First-principles data

| compound | space group | method | heat of formation [eV atom⁻¹] |
|---|---|---|---|
| InCu₃O₆ | R3̄m | r2SCAN | -0.80 |
| InCdIr | C2/c | r2SCAN+rVV10 | -0.02 |